DFT results

## second transition state in the aqueous oxidation of the Si-Sb bond of SiF3-SbH2 (a cluster model of antimony-doped silicon) by HO2⁻, 3 further explicit waters, etchant at 1 mol/L, multistep oxidation; at this point: Sb-O forms, Si-Sb breaks, O-O breaks and H transfer
ωB97M-V/SMD//B3LYP-D4 results
WBI of the Si–Sb bond to the leaving group: 0.66
intrinsic atomic orbital partial charge on the central silicon atom: 1.77 e
IAO charge on the leaving Sb: 0.00 e

## transition state in the aqueous oxidation of the Si-Sb bond of SiH2(OH)-SbH2 (a cluster model of antimony-doped silicon) by peracetic acid with HF, 3 further explicit waters, etchant at 1 mol/L, its parts already together, one-step oxidation; at this point: Si-O forms, Sb-O forms, Si-Sb breaks, O-O breaks and 5 H transfers
ωB97M-V/SMD//B3LYP-D4 results
WBI of the Si–Sb bond to the leaving group: 0.93
intrinsic atomic orbital partial charge on the central silicon atom: 0.88 e
IAO charge on the leaving Sb: 0.14 e
Wiberg index for the partially formed Si-O bond: 0.26